Simulation summary

Q: What does transition-state theory on RPBE with r2SCAN+rVV10's prefactor give for Co/Pd(2 ML)/Mo(110) (single adatom, pseudomorphic film) (remark: not checked against measurements; probably depends on the cell's size; the added element's arrangement is assumed)?
A: The single-path hopping rate in the most favorable direction at 25 °C is 160 s⁻¹, the single-path hopping rate in the most favorable direction at 100 °C is 20000 s⁻¹, the single-path hopping rate in the most favorable direction at 250 °C is 4.7e+06 s⁻¹ and the single-path hopping rate in the most favorable direction at 400 °C is 9.7e+07 s⁻¹.

Q: What does PBEsol on r2SCAN+rVV10 geometries give for an unsupported 8-cation-layer (101) slab cleaved from ferroelectric o-Hf₀.₅Zr₀.₅O₂ (Pca21) (polar axis c, Hf and Zr in alternate planes, with 1 × (F⁻ added on the positive face and H⁺ added on the negative face) per 37 Å² cell) (remark: not checked against measurements; the bare film is only metastable)?
A: The formation energy per pair of surface charges from the clean film and HF (negative when energetically favoured) is -3.373 eV.

Task: estimate the ωB97X-D3(BJ) result for the gas-phase ligand exchange Mo(CH2CHCH2)Cp(CO)2 + AlH(CH3)2 → MoHCp(CO)2 + Al(CH2CHCH2)(CH3)2.
Answer: first reactant's reacting Mo–C bond length 2.20 angstrom, Mayer bond order (MBO) of the reactive Mo–C bond in the first reactant 1.98, Hirshfeld charge of Mo in the first reactant 0.38 e, separation between the Al and H atoms of the second reactant's reacting bond 1.59 angstrom, Mayer bond order (MBO) of the reactive Al–H bond in the second reactant 0.94 and q_Hirshfeld(Al) in reactant 2 0.55 e

Q: What does DD-PBE0 on HSE06 geometries give for Mg on Hf's site next to Si on Hf's site in HfO2 (space group Pca21) (charge -1, spin 1/2, about C1 symmetry, nucleus: Hf with 7 O at 2.09 to 2.22 Å, 3.58 Å from the atom with the most spin) (remark: this charge is never the stable one; the electron may be partly the host's own; the isotropic part lacks core polarization)?
A: The Hf-177 isotropic HFCC is -7.48 MHz and the ¹⁷⁷Hf anisotropic hyperfine parameter b (A∥ = a + 2b) is 0.27 MHz.

Task: estimate the HSE result for a Ga atom (bonded to 1 H at 1.81 Å and 4 N at 1.97 to 2.02 Å; bonded to the added H; 4.0 Å into the GaN from the interface at the N face (000-1) of GaN) at interstitial H (charge -1; 4.7 Å into the GaN from the interface at the N face (000-1) of GaN) in a stack of GaN/Si₃N₄ heterostructure formed on the polar surfaces of GaN (remark: one small model of the interface).
Answer: IAO partial charge on Ga in the ground state 0.83 e

Q: What does LDA give for polar orthorhombic (Pca21) HfO₂ with Ca on 3.12% of the cation sites and Mo on 3.12% of the cation sites (stress-free, one quasi-random Hf30CaMoO64 cell, uniform polarization reversal through the tetragonal structure) (remark: the same calculation in r2SCAN+rVV10 missed its lab check; real films switch at far lower fields)?
A: The intrinsic coercive field from the maximum slope of the switching path, forward is 15.5 MV/cm and the homogeneous-switching coercive field from the path's steepest slope, backward is 14.2 MV/cm.

Task: estimate the r2SCAN+rVV10 result for the etch step (*Si)SnF3 → *SiF + SnF2(g) (SnF2 leaving; once the site has reacted with 2 F2; Sn in place of the reacting Si atom) on Si(100)-(2×1), with one F on each dimer atom (1.18 nm² cell) (remark: its k-points omit Γ, so the gap may be too wide).
Answer: highest occupied orbital energy of the initial slab on the absolute vacuum scale -7.17 eV and E_LUMO (slab, before reaction, vs. vacuum) -5.54 eV

Q: What does r2SCAN+rVV10//rev-vdW-DF2 give for the step Ru(chd)(CO)₃* → Ru(cyclo[CH₂CHCHCHCHCH])(CO)₃* + H* on an Ru(10-15) slab carrying 5.9 preadsorbed CO per nm² (1.69 nm² cell, chd: 1,3-cyclohexadiene) (remark: the same calculation in rev-vdW-DF2 missed its lab check on clean surfaces' barriers; the barrier may be far too high, as the path may not begin at the reactant's lowest pose; any barrier to entering the layer is left out)?
A: The apparent activation energy relative to the gas-phase reactant is -2.84 eV.